DFT results

r2SCAN+SOC run on orthorhombic P1 Se2 Sr4 [Cmcm], sulfur substituting for phosphorus, 1 out of 6 finished: density of states within about 0.4 eV of the Fermi level = 0.420 states/eV per atom
optB88-vdW run on Hf2RhAu3 [P4mm] finished: density of states within about 0.4 eV of the Fermi level = 0.448 states/eV per atom
r2SCAN+SOC run on TiNb6Ga [Amm2], Zr substituting for Ti, 1 in 4 finished: density of states within about 0.4 eV of the Fermi level = 0.993 states/eV per atom
DFT-PBEsol run on rhombohedral Al2 Mo3 Ti3 [R32], neutral titanium-on-aluminum antisite, calculated in a cell of 32 atoms finished: density of states within about 0.4 eV of the Fermi level = 1.085 states/eV per atom
DFT (r2SCAN) run on orthorhombic Cu1 Ge4 Ir3 Sr2 [C222] finished: density of states within about 0.4 eV of the Fermi level = 0.548 states/eV per atom
SCAN+rVV10 run on Ti6VSb2 [P-62m], Sn substituting for Sb, 1 in 6 finished: density of states within about 0.4 eV of the Fermi level = 0.961 states/eV per atom
hybrid DFT (HSE06) run on Sc4Mn4PbSi3 [I4mm] finished: density of states within about 0.4 eV of the Fermi level = 0.319 states/eV per atom, spin polarisation near the Fermi level = -43.24 %, largest spin moment on one atom = 4.162 μB, energy of mixing from ScMnPb and ScMnSi in the P4/nmm structure = 39.60 meV/atom
hybrid DFT (HSE06) run on monoclinic Ag6 Al1 [C2/m], platinum substituting for silver (next to 11 Ag and 1 Al), 1 out of 24 finished: density of states within about 0.4 eV of the Fermi level = 0.244 states/eV per atom
BEEF-vdW run on RhPt2Pd8 [C2/m] finished: density of states within about 0.4 eV of the Fermi level = 1.701 states/eV per atom
rev-vdW-DF2 run on hexagonal Al2 Ti1 [P6_3/mmc], vanadium substituting for titanium, 1 out of 12 finished: density of states within about 0.4 eV of the Fermi level = 0.507 states/eV per atom
HISS run on trigonal Hf1 N6 Ti1 Zr4 [P3m1], selenium substituting for nitrogen (site 1 of 6), 1 out of 18 finished: density of states within about 0.4 eV of the Fermi level = 0.257 states/eV per atom
DFT (r2SCAN) run on tetragonal B1 Co2 Ge1 Hf1 [I4mm] finished: density of states within about 0.4 eV of the Fermi level = 0.445 states/eV per atom
r2SCAN+D3(BJ)-ATM+SOC run on tetragonal Cu1 Rh1 Si2 Zr1 [I-4m2], gold substituting for copper, 1 out of 5 finished: density of states within about 0.4 eV of the Fermi level = 0.444 states/eV per atom
hybrid DFT (HSE06) run on Sc4CSe2S [Cmmm] finished: density of states within about 0.4 eV of the Fermi level = 0.270 states/eV per atom, shear modulus (Hill average) = 68.03 GPa, Young's modulus (Hill average) = 166.9 GPa, highest zone-centre vibration of the computed cell = 468.5 cm⁻¹, energy of mixing from Sc4CSe3 and Sc4CS3 in the Cmmm structure = 63.67 meV/atom, Poisson's ratio (Hill average) = 0.227
hybrid DFT (HSE06) run on hexagonal Ca1 In3 [P6_3/mmc], scandium substituting for calcium, 1 out of 6 finished: density of states within about 0.4 eV of the Fermi level = 0.429 states/eV per atom
DFT (r2SCAN) run on orthorhombic Au2 Mg8 Pd1 [Immm] finished: density of states within about 0.4 eV of the Fermi level = 0.321 states/eV per atom